Relaxed structures from a DFT study of B substituting for Si at the coincidence interface of Si-terminated NiSi2(111) with N-terminated TiN(111)

They can include metastable forms and reference structures, such as a clean host or a free molecule. Learned potentials proposed many of the starting structures, and made any amorphous part.

A slab (BN48Ni36Si71Ti36), relaxed in r2SCAN with the first 45 atoms held:
192
Lattice="9.52 3.2978 0 -7.616 6.5957 0 0 0 37.05" pbc="T T F"
Ti 0.306 1.656 12.431
Ti 2.287 3.661 12.417
Ti -0.454 4.377 12.404
Ti -3.348 4.911 12.533
Ti 3.202 8.759 12.548
Ti -2.504 2.222 12.554
Ti 5.094 3.204 12.62
Ti 4.212 5.913 12.556
Ti 1.45 6.527 12.563
Ti -1.447 7.036 12.591
Ti -4.405 7.54 12.559
Ti 0.417 9.352 12.62
N 1.895 2.041 13.598
N -0.888 2.814 13.59
N 1.159 4.834 13.589
N 6.697 3.858 13.659
N -1.688 5.34 13.724
N 0.177 7.631 13.656
N -2.803 8.081 13.655
N 0.099 0.089 13.759
N -3.789 3.319 13.809
N 3.753 4.257 13.755
N -4.71 5.871 13.808
N 3.059 7.093 13.819
Si -4.98 4.329 14.694
Si 1.004 1.163 14.906
Si -1.187 4.036 14.895
Si 2.369 4.491 14.895
Si 6.536 4.207 15.338
Si 0.58 7.601 15.334
Si -3.011 7.752 15.336
Ni -3.132 3.182 15.876
Ni -4.908 6.486 15.88
Ni 2.627 6.594 15.879
Ni 0.74 3.223 16.095
Ni 8.427 3.162 16.114
Ni 4.562 3.312 16.117
Ni -1.251 6.493 16.138
Si -1.142 2.089 16.631
Si 2.664 2.154 16.641
Si 0.696 5.419 16.644
Si -3.08 5.336 16.718
Si 4.481 5.473 16.72
Si -1.163 8.72 16.693
Si 2.723 8.744 16.725
N 1.996 2.124 6.501
N -0.874 2.677 6.5
N -3.728 3.228 6.519
N 6.744 3.774 6.528
N 3.9 4.327 6.516
N 1.041 4.886 6.5
N -1.82 5.434 6.512
N -4.672 5.973 6.518
N 2.944 7.082 6.52
N 0.085 7.636 6.527
N -2.762 8.175 6.526
N 1.986 9.821 6.516
Ti -1.184 1.028 7.331
Ti 3.579 2.681 7.33
Ti 0.72 3.23 7.298
Ti -2.134 3.782 7.318
Ti -4.992 4.329 7.335
Ti 5.485 4.878 7.343
Ti 2.626 5.426 7.323
Ti -0.233 5.98 7.326
Ti -3.09 6.533 7.337
Ti -5.947 7.077 7.322
Ti 1.67 8.173 7.343
Ti -1.183 8.726 7.362
N 0.393 1.575 8.839
N 2.318 3.772 8.839
N -0.547 4.34 8.835
N 5.162 3.218 8.886
N -3.403 4.881 8.879
N -6.265 5.429 8.883
N 7.048 5.429 8.867
N 4.211 5.973 8.883
N 1.366 6.542 8.866
N -1.489 7.082 8.881
N -4.349 7.61 8.866
N 0.394 9.285 8.886
Ti 1.992 2.111 9.978
Ti -0.881 2.685 9.974
Ti 3.898 4.327 10.014
Ti 1.054 4.89 9.973
Ti -1.818 5.434 9.998
Ti -4.673 5.966 10.036
Ti -7.534 6.525 10.014
Ti 5.785 6.53 10.035
Ti 2.951 7.086 10.043
Ti 6.732 3.783 10.067
Ti 0.102 7.642 10.062
Ti -2.766 8.159 10.06
N 0.719 3.228 11.178
N -2.138 3.797 11.239
N 2.64 5.42 11.249
N -5.958 7.066 11.249
N 3.586 2.629 11.268
N -4.992 4.328 11.297
N 8.289 4.347 11.269
N 5.463 4.866 11.301
N -0.192 6.013 11.259
N -3.068 6.52 11.29
N 1.669 8.198 11.301
N -1.183 8.73 11.346
Si -3.102 3.204 18.184
Si -4.943 6.487 18.189
Si 2.654 6.555 18.19
Si 0.743 3.216 18.308
Si 8.409 3.223 18.323
Si 4.516 3.265 18.326
Si -1.186 6.469 18.338
Ni -1.199 2.133 19.035
Ni 2.651 2.072 19.043
Ni 0.774 5.444 19.031
Ni -1.169 8.719 19.025
Ni -3.09 5.373 19.083
Ni 4.53 5.457 19.09
Ni 2.684 8.72 19.094
Si 0.728 1.03 19.815
Si -1.15 4.321 19.796
Si 2.642 4.304 19.788
Si 6.441 4.326 19.81
Si -3.066 7.589 19.808
Si 0.75 7.626 19.803
Si -4.975 4.322 19.864
Si -1.171 2.125 21.373
Si 2.647 2.101 21.376
Si -3.086 5.397 21.39
Si 0.75 5.417 21.359
Si 4.561 5.437 21.396
Si -1.167 8.715 21.371
Si 2.645 8.719 21.4
Ni -1.151 4.327 22.12
Ni 2.655 4.306 22.108
Ni 6.468 4.317 22.144
Ni -3.066 7.594 22.137
Ni 0.722 7.61 22.128
Ni 0.722 1.028 22.157
Ni -4.983 4.327 22.194
Si -3.049 3.219 22.917
Si 0.732 3.223 22.918
Si 4.576 3.216 22.89
Si -5 6.537 22.945
Si -1.172 6.49 22.949
Si 2.627 6.512 22.905
Si 8.354 3.212 22.953
Si 2.668 4.323 24.439
Si -1.162 4.256 24.534
Si -4.998 4.354 24.497
Si -3.077 7.612 24.468
Si 0.705 7.575 24.463
Si 0.631 1.077 24.595
Si 6.564 4.356 24.555
Ni 8.354 3.095 25.242
Ni 4.595 3.214 25.157
Ni -3.107 3.263 25.179
Ni 0.792 3.293 25.194
Ni 2.619 6.513 25.201
Ni -4.996 6.559 25.249
Ni -1.206 6.494 25.261
Si 4.55 5.412 25.896
Si 2.658 2.19 25.957
Si -3.11 5.411 26.045
Si 0.72 5.44 26.023
Si -1.182 8.698 26.049
Si 2.654 8.692 26.072
Ni -1.151 2.07 26.47
Si -3.045 3.224 27.492
Si 4.55 3.237 27.488
Si 0.648 3.252 27.536
Si 8.383 3.163 27.583
Si 2.606 6.504 27.562
Si -1.212 6.568 27.61
Si -5.063 6.659 27.564
Ni 4.555 5.414 28.09
Ni 2.676 2.253 28.235
Ni 0.676 5.435 28.304
Ni -3.117 5.451 28.33
Ni 0.467 1.192 28.42
Ni 2.714 8.62 28.383
Ni -1.204 8.747 28.36
Si -1.407 2.135 28.937
Si 2.635 4.391 29.037
Si -3.159 7.655 29.044
Si -1.202 4.486 29.139
Si 0.726 7.632 29.066
Si 6.114 4.211 29.34
Si 4.441 7.187 29.394
B -4.835 5.769 29.455
Si 1.96 0.875 30.046
Si 4.3 5.153 30.601

A slab (BN48Ni36Si71Ti36), relaxed in r2SCAN with the first 45 atoms held:
192
Lattice="9.52 3.2978 0 -7.616 6.5957 0 0 0 37.05" pbc="T T F"
Ti 0.306 1.656 12.431
Ti 2.287 3.661 12.417
Ti -0.454 4.377 12.404
Ti -3.348 4.911 12.533
Ti 3.202 8.759 12.548
Ti -2.504 2.222 12.554
Ti 5.094 3.204 12.62
Ti 4.212 5.913 12.556
Ti 1.45 6.527 12.563
Ti -1.447 7.036 12.591
Ti -4.405 7.54 12.559
Ti 0.417 9.352 12.62
N 1.895 2.041 13.598
N -0.888 2.814 13.59
N 1.159 4.834 13.589
N 6.697 3.858 13.659
N -1.688 5.34 13.724
N 0.177 7.631 13.656
N -2.803 8.081 13.655
N 0.099 0.089 13.759
N -3.789 3.319 13.809
N 3.753 4.257 13.755
N -4.71 5.871 13.808
N 3.059 7.093 13.819
Si -4.98 4.329 14.694
Si 1.004 1.163 14.906
Si -1.187 4.036 14.895
Si 2.369 4.491 14.895
Si 6.536 4.207 15.338
Si 0.58 7.601 15.334
Si -3.011 7.752 15.336
Ni -3.132 3.182 15.876
Ni -4.908 6.486 15.88
Ni 2.627 6.594 15.879
Ni 0.74 3.223 16.095
Ni 8.427 3.162 16.114
Ni 4.562 3.312 16.117
Ni -1.251 6.493 16.138
Si -1.142 2.089 16.631
Si 2.664 2.154 16.641
Si 0.696 5.419 16.644
Si -3.08 5.336 16.718
Si 4.481 5.473 16.72
Si -1.163 8.72 16.693
Si 2.723 8.744 16.725
N 1.996 2.124 6.501
N -0.874 2.677 6.5
N -3.728 3.229 6.519
N 6.744 3.775 6.528
N 3.9 4.328 6.516
N 1.041 4.886 6.5
N -1.82 5.434 6.512
N -4.672 5.974 6.518
N 2.944 7.082 6.52
N 0.085 7.636 6.527
N -2.762 8.175 6.526
N 1.986 9.821 6.516
Ti -1.184 1.028 7.331
Ti 3.579 2.681 7.33
Ti 0.72 3.23 7.297
Ti -2.134 3.782 7.318
Ti -4.991 4.33 7.335
Ti 5.485 4.878 7.342
Ti 2.626 5.426 7.323
Ti -0.233 5.98 7.326
Ti -3.09 6.533 7.337
Ti -5.947 7.078 7.322
Ti 1.67 8.173 7.342
Ti -1.183 8.726 7.362
N 0.393 1.575 8.839
N 2.318 3.772 8.839
N -0.547 4.34 8.835
N 5.162 3.219 8.886
N -3.403 4.881 8.879
N -6.265 5.43 8.883
N 7.048 5.429 8.867
N 4.211 5.973 8.883
N 1.366 6.543 8.866
N -1.489 7.083 8.881
N -4.349 7.61 8.866
N 0.394 9.285 8.886
Ti 1.992 2.112 9.978
Ti -0.881 2.685 9.974
Ti 3.898 4.327 10.013
Ti 1.054 4.89 9.973
Ti -1.818 5.434 9.998
Ti -4.673 5.966 10.036
Ti -7.534 6.525 10.014
Ti 5.785 6.53 10.034
Ti 2.951 7.086 10.043
Ti 6.732 3.783 10.066
Ti 0.102 7.642 10.062
Ti -2.767 8.16 10.06
N 0.719 3.228 11.178
N -2.138 3.797 11.239
N 2.64 5.42 11.249
N -5.958 7.066 11.249
N 3.586 2.629 11.268
N -4.992 4.328 11.297
N 8.289 4.347 11.269
N 5.463 4.866 11.301
N -0.192 6.013 11.259
N -3.068 6.52 11.29
N 1.669 8.198 11.301
N -1.183 8.73 11.346
Si -3.102 3.206 18.186
Si -4.94 6.488 18.189
Si 2.655 6.559 18.191
Si 0.746 3.218 18.308
Si 8.412 3.225 18.323
Si 4.518 3.269 18.326
Si -1.185 6.471 18.339
Ni -1.196 2.136 19.032
Ni 2.654 2.073 19.04
Ni 0.776 5.444 19.033
Ni -1.167 8.721 19.022
Ni -3.088 5.374 19.087
Ni 4.527 5.462 19.092
Ni 2.689 8.723 19.096
Si 0.731 1.034 19.814
Si -1.146 4.322 19.797
Si 2.644 4.303 19.789
Si 6.441 4.331 19.801
Si -3.063 7.592 19.809
Si 0.754 7.63 19.797
Si -4.971 4.325 19.872
Si -1.165 2.128 21.371
Si 2.651 2.097 21.375
Si -3.078 5.402 21.396
Si 0.758 5.418 21.361
Si 4.56 5.441 21.398
Si -1.162 8.721 21.367
Si 2.655 8.721 21.403
Ni -1.141 4.33 22.12
Ni 2.658 4.296 22.108
Ni 6.467 4.326 22.128
Ni -3.057 7.602 22.137
Ni 0.731 7.615 22.117
Ni 0.725 1.031 22.155
Ni -4.973 4.332 22.209
Si -3.036 3.22 22.921
Si 0.737 3.221 22.935
Si 4.584 3.222 22.897
Si 8.353 3.218 22.938
Si -1.162 6.498 22.941
Si 2.63 6.505 22.891
Si -4.993 6.549 22.953
Si 2.672 4.299 24.449
Si -1.146 4.262 24.53
Si -4.984 4.352 24.512
Si 6.554 4.358 24.537
Si -3.063 7.616 24.476
Si 0.719 7.579 24.455
Si 0.642 1.072 24.597
Ni 8.345 3.11 25.216
Ni 4.609 3.22 25.17
Ni -3.081 3.259 25.186
Ni 0.793 3.274 25.22
Ni -1.182 6.5 25.242
Ni 2.623 6.491 25.171
Ni -4.982 6.571 25.252
Si 4.561 5.42 25.906
Si 2.678 2.18 25.992
Si -3.089 5.414 26.025
Si 0.727 5.425 26.035
Si 2.643 8.679 25.994
Si -1.173 8.7 26.058
Ni -1.114 2.032 26.523
Si -2.975 3.18 27.508
Si 4.553 3.266 27.518
Si 2.595 6.457 27.535
Si 0.654 3.169 27.58
Si 8.369 3.19 27.572
Si -5.051 6.518 27.611
Si -1.216 6.538 27.593
Ni 4.571 5.481 28.102
Ni 2.693 2.281 28.262
Ni -3.107 5.394 28.299
Ni 0.671 5.375 28.324
Ni 2.589 8.556 28.256
Ni -1.239 8.741 28.38
Ni 0.637 1.069 28.658
Si -1.301 2.067 28.991
Si 0.667 7.583 29.02
Si -1.229 4.432 29.132
Si 2.683 4.437 29.096
Si -3.156 7.583 29.161
Si 6.133 4.267 29.346
Si 4.553 7.555 29.251
B 2.405 0.972 29.657
Si -6.319 6.056 30.429
Si 4.38 5.413 30.534

A slab (BN48Ni36Si71Ti36), relaxed in r2SCAN with the first 45 atoms held:
192
Lattice="9.52 3.2978 0 -7.616 6.5957 0 0 0 37.05" pbc="T T F"
Ti 0.306 1.656 12.431
Ti 2.287 3.661 12.417
Ti -0.454 4.377 12.404
Ti -3.348 4.911 12.533
Ti 3.202 8.759 12.548
Ti -2.504 2.222 12.554
Ti 5.094 3.204 12.62
Ti 4.212 5.913 12.556
Ti 1.45 6.527 12.563
Ti -1.447 7.036 12.591
Ti -4.405 7.54 12.559
Ti 0.417 9.352 12.62
N 1.895 2.041 13.598
N -0.888 2.814 13.59
N 1.159 4.834 13.589
N 6.697 3.858 13.659
N -1.688 5.34 13.724
N 0.177 7.631 13.656
N -2.803 8.081 13.655
N 0.099 0.089 13.759
N -3.789 3.319 13.809
N 3.753 4.257 13.755
N -4.71 5.871 13.808
N 3.059 7.093 13.819
Si -4.98 4.329 14.694
Si 1.004 1.163 14.906
Si -1.187 4.036 14.895
Si 2.369 4.491 14.895
Si 6.536 4.207 15.338
Si 0.58 7.601 15.334
Si -3.011 7.752 15.336
Ni -3.132 3.182 15.876
Ni -4.908 6.486 15.88
Ni 2.627 6.594 15.879
Ni 0.74 3.223 16.095
Ni 8.427 3.162 16.114
Ni 4.562 3.312 16.117
Ni -1.251 6.493 16.138
Si -1.142 2.089 16.631
Si 2.664 2.154 16.641
Si 0.696 5.419 16.644
Si -3.08 5.336 16.718
Si 4.481 5.473 16.72
Si -1.163 8.72 16.693
Si 2.723 8.744 16.725
N 1.996 2.125 6.501
N -0.874 2.677 6.5
N -3.728 3.229 6.519
N 6.744 3.775 6.528
N 3.9 4.328 6.516
N 1.041 4.887 6.5
N -1.82 5.434 6.512
N -4.672 5.974 6.518
N 2.944 7.082 6.52
N 0.085 7.636 6.526
N -2.762 8.175 6.526
N 1.985 9.821 6.516
Ti -1.184 1.029 7.33
Ti 3.578 2.682 7.33
Ti 0.72 3.23 7.297
Ti -2.134 3.782 7.318
Ti -4.992 4.33 7.335
Ti 5.485 4.878 7.342
Ti 2.626 5.426 7.322
Ti -0.233 5.98 7.326
Ti -3.09 6.533 7.337
Ti -5.947 7.078 7.322
Ti 1.67 8.173 7.342
Ti -1.184 8.726 7.362
N 0.393 1.575 8.838
N 2.318 3.772 8.839
N -0.547 4.34 8.835
N 5.162 3.219 8.886
N -3.403 4.881 8.879
N -6.265 5.43 8.883
N 7.048 5.429 8.867
N 4.211 5.973 8.883
N 1.366 6.543 8.866
N -1.489 7.083 8.881
N -4.349 7.61 8.865
N 0.394 9.285 8.886
Ti 1.992 2.112 9.978
Ti -0.881 2.685 9.973
Ti 3.898 4.327 10.013
Ti 1.054 4.89 9.973
Ti -1.818 5.434 9.998
Ti -4.673 5.966 10.036
Ti -7.534 6.525 10.013
Ti 5.786 6.53 10.034
Ti 2.951 7.086 10.043
Ti 6.732 3.783 10.066
Ti 0.102 7.642 10.061
Ti -2.767 8.159 10.06
N 0.719 3.228 11.178
N -2.138 3.797 11.239
N 2.64 5.42 11.249
N -5.958 7.066 11.249
N 3.586 2.629 11.268
N -4.992 4.328 11.297
N 8.289 4.347 11.269
N 5.463 4.866 11.301
N -0.192 6.013 11.259
N -3.068 6.52 11.29
N 1.669 8.198 11.301
N -1.183 8.73 11.346
Si -3.105 3.21 18.185
Si -4.943 6.488 18.191
Si 2.651 6.559 18.191
Si 0.736 3.214 18.309
Si 8.404 3.227 18.322
Si 4.514 3.27 18.324
Si -1.188 6.471 18.34
Ni -1.21 2.134 19.04
Ni 2.648 2.075 19.039
Ni 0.773 5.441 19.032
Ni -1.172 8.724 19.022
Ni -3.088 5.377 19.093
Ni 4.527 5.464 19.085
Ni 2.68 8.726 19.089
Si 0.723 1.037 19.809
Si -1.15 4.321 19.803
Si 2.643 4.305 19.788
Si 6.428 4.328 19.816
Si -3.068 7.597 19.81
Si 0.746 7.628 19.792
Si -4.98 4.328 19.86
Si -1.188 2.125 21.378
Si 2.644 2.105 21.373
Si -3.086 5.404 21.401
Si 0.749 5.412 21.361
Si 4.552 5.448 21.392
Si -1.174 8.72 21.371
Si 2.636 8.728 21.394
Ni 0.712 1.041 22.143
Ni -1.148 4.322 22.133
Ni 2.663 4.305 22.102
Ni -3.066 7.608 22.136
Ni 0.719 7.609 22.107
Ni -4.995 4.341 22.185
Ni 6.439 4.319 22.158
Si -3.062 3.229 22.904
Si 0.746 3.228 22.93
Si 4.565 3.213 22.943
Si 8.343 3.216 22.92
Si -1.172 6.492 22.944
Si 2.622 6.51 22.89
Si -5.006 6.556 22.937
Si 2.69 4.315 24.444
Si 0.699 7.571 24.444
Si -5.011 4.361 24.489
Si -3.071 7.611 24.475
Si 0.627 1.09 24.582
Si -1.151 4.219 24.564
Si 6.533 4.357 24.574
Ni 8.335 3.095 25.185
Ni 4.574 3.189 25.248
Ni -3.136 3.276 25.158
Ni 0.843 3.295 25.206
Ni -1.193 6.479 25.246
Ni 2.61 6.508 25.174
Ni -4.997 6.579 25.219
Si 4.532 5.42 25.91
Si -3.106 5.421 26.014
Si 0.727 5.447 26.039
Si -1.177 8.68 26.046
Si 2.64 8.702 25.984
Si 2.648 2.143 26.09
Ni -1.147 2.112 26.319
Si -3.015 3.168 27.464
Si 8.268 3.223 27.51
Si 0.684 3.266 27.516
Si 2.582 6.521 27.544
Si 4.484 3.226 27.628
Si -4.98 6.539 27.552
Si -1.195 6.537 27.622
Ni 4.525 5.473 28.109
Ni 2.659 8.706 28.246
Ni 0.251 1.284 28.297
Ni -3.089 5.388 28.293
Ni 0.69 5.403 28.343
Ni -1.192 8.766 28.347
Ni 2.619 2.108 28.435
B -1.478 2.215 28.503
Si -1.227 4.241 29.013
Si -3.079 7.583 29.068
Si 0.761 7.636 29.121
Si 2.687 4.402 29.151
Si 6.363 4.406 29.155
Si 4.58 7.558 29.174
Si 1.506 0.554 29.88
Si 4.498 5.402 30.509
Si 2.737 8.282 30.66

A slab (BN48Ni36Si71Ti36), relaxed in r2SCAN with the first 45 atoms held:
192
Lattice="9.52 3.2978 0 -7.616 6.5957 0 0 0 37.05" pbc="T T F"
Ti 0.306 1.656 12.431
Ti 2.287 3.661 12.417
Ti -0.454 4.377 12.404
Ti -3.348 4.911 12.533
Ti 3.202 8.759 12.548
Ti -2.504 2.222 12.554
Ti 5.094 3.204 12.62
Ti 4.212 5.913 12.556
Ti 1.45 6.527 12.563
Ti -1.447 7.036 12.591
Ti -4.405 7.54 12.559
Ti 0.417 9.352 12.62
N 1.895 2.041 13.598
N -0.888 2.814 13.59
N 1.159 4.834 13.589
N 6.697 3.858 13.659
N -1.688 5.34 13.724
N 0.177 7.631 13.656
N -2.803 8.081 13.655
N 0.099 0.089 13.759
N -3.789 3.319 13.809
N 3.753 4.257 13.755
N -4.71 5.871 13.808
N 3.059 7.093 13.819
Si -4.98 4.329 14.694
Si 1.004 1.163 14.906
Si -1.187 4.036 14.895
Si 2.369 4.491 14.895
Si 6.536 4.207 15.338
Si 0.58 7.601 15.334
Si -3.011 7.752 15.336
Ni -3.132 3.182 15.876
Ni -4.908 6.486 15.88
Ni 2.627 6.594 15.879
Ni 0.74 3.223 16.095
Ni 8.427 3.162 16.114
Ni 4.562 3.312 16.117
Ni -1.251 6.493 16.138
Si -1.142 2.089 16.631
Si 2.664 2.154 16.641
Si 0.696 5.419 16.644
Si -3.08 5.336 16.718
Si 4.481 5.473 16.72
Si -1.163 8.72 16.693
Si 2.723 8.744 16.725
N 1.996 2.124 6.501
N -0.874 2.677 6.5
N -3.728 3.229 6.519
N 6.744 3.774 6.528
N 3.9 4.327 6.516
N 1.041 4.886 6.5
N -1.82 5.434 6.512
N -4.672 5.974 6.518
N 2.944 7.082 6.52
N 0.085 7.636 6.527
N -2.762 8.175 6.526
N 1.985 9.821 6.516
Ti -1.184 1.028 7.331
Ti 3.578 2.681 7.33
Ti 0.72 3.23 7.298
Ti -2.134 3.782 7.318
Ti -4.992 4.329 7.335
Ti 5.485 4.878 7.343
Ti 2.626 5.426 7.323
Ti -0.233 5.98 7.326
Ti -3.09 6.533 7.338
Ti -5.947 7.078 7.322
Ti 1.67 8.173 7.343
Ti -1.184 8.726 7.362
N 0.392 1.575 8.839
N 2.318 3.772 8.839
N -0.547 4.34 8.835
N 5.161 3.218 8.886
N -3.403 4.881 8.879
N -6.265 5.429 8.883
N 7.048 5.429 8.867
N 4.211 5.973 8.883
N 1.366 6.543 8.866
N -1.489 7.083 8.881
N -4.349 7.61 8.866
N 0.394 9.285 8.886
Ti 1.992 2.112 9.978
Ti -0.881 2.685 9.974
Ti 3.898 4.327 10.014
Ti 1.054 4.89 9.973
Ti -1.818 5.434 9.998
Ti -4.673 5.966 10.037
Ti -7.534 6.525 10.014
Ti 5.785 6.53 10.035
Ti 2.951 7.086 10.043
Ti 6.731 3.783 10.067
Ti 0.102 7.642 10.061
Ti -2.767 8.159 10.06
N 0.719 3.228 11.178
N -2.138 3.797 11.239
N 2.64 5.42 11.249
N -5.958 7.066 11.249
N 3.586 2.629 11.268
N -4.993 4.328 11.298
N 8.289 4.347 11.269
N 5.463 4.866 11.301
N -0.192 6.013 11.258
N -3.068 6.52 11.29
N 1.669 8.198 11.3
N -1.183 8.73 11.346
Si -3.104 3.209 18.184
Si -4.943 6.49 18.188
Si 2.652 6.554 18.188
Si 0.739 3.219 18.308
Si 8.408 3.223 18.323
Si 4.517 3.268 18.325
Si -1.19 6.474 18.34
Ni -1.203 2.134 19.033
Ni 2.65 2.077 19.037
Ni 0.77 5.445 19.036
Ni -1.17 8.724 19.034
Ni -3.092 5.379 19.089
Ni 4.529 5.461 19.09
Ni 2.687 8.716 19.087
Si 0.727 1.029 19.799
Si -1.154 4.322 19.798
Si 2.642 4.306 19.785
Si 6.437 4.332 19.818
Si -3.07 7.595 19.815
Si 0.752 7.629 19.802
Si -4.973 4.324 19.872
Si -1.176 2.128 21.368
Si 2.642 2.106 21.369
Si -3.089 5.41 21.4
Si 0.746 5.42 21.361
Si 4.558 5.442 21.395
Si -1.17 8.723 21.383
Si 2.651 8.714 21.391
Ni 0.719 1.023 22.125
Ni -1.16 4.328 22.123
Ni 2.654 4.307 22.103
Ni -3.078 7.612 22.149
Ni 0.729 7.614 22.128
Ni -4.978 4.331 22.206
Ni 6.461 4.332 22.158
Si -3.055 3.228 22.949
Si 0.731 3.216 22.891
Si 4.572 3.232 22.918
Si 8.354 3.222 22.937
Si -1.172 6.502 22.935
Si 2.634 6.509 22.893
Si -5.011 6.544 22.963
Si 2.675 4.319 24.44
Si -1.163 4.263 24.53
Si -4.985 4.353 24.513
Si -3.084 7.631 24.484
Si 0.727 7.583 24.46
Si 0.651 1.063 24.555
Si 6.549 4.37 24.566
Ni 0.794 3.263 25.144
Ni 8.358 3.11 25.217
Ni 4.587 3.238 25.198
Ni -3.1 3.277 25.231
Ni -1.186 6.517 25.229
Ni 2.64 6.5 25.185
Ni -5.003 6.56 25.267
Si 2.657 2.19 26.022
Si 0.724 5.411 25.971
Si 4.551 5.429 25.985
Si -3.087 5.475 26.036
Si -1.188 8.724 26.035
Si 2.643 8.667 26.067
Ni -1.128 2.11 26.487
Si -3.018 3.288 27.529
Si 0.698 3.264 27.469
Si 8.311 3.252 27.498
Si 2.594 6.427 27.534
Si 4.472 3.34 27.585
Si -5.082 6.604 27.623
Si -1.151 6.673 27.607
Ni 0.635 5.402 28.205
Ni 4.576 5.551 28.243
Ni 2.654 2.224 28.291
Ni 6.399 2.286 28.324
Ni -3.047 5.57 28.306
Ni 0.494 1.154 28.359
Ni 2.609 8.579 28.377
Si -1.292 2.205 28.997
Si -3.112 7.763 29.013
Si -4.8 4.52 29.058
Si -1.189 4.552 29.128
Si 6.197 4.36 29.182
B 1.483 6.878 29.265
Si 0.533 8.515 29.695
Si 3.265 6.302 29.982
Si 1.376 2.263 30.246
Si -7.221 6.655 30.349
